- La2Cu6P3 [P-62m], (10-10)-oriented surface, 6.2 Å film: HSE06 work function 2.7 eV
- MgGa2 [P6_3/mmc], (0001)-oriented surface, 10.2 Å film: PBEsol work function 4.4 eV
- AuAg4 [R-3m], (10-11) surface, 9.9 Å film: r2SCAN work function 4.3 eV
- SrLaIr2Ge4 [Amm2], (010)-oriented surface, 11.0 Å film: r2SCAN+SOC work function 3.8 eV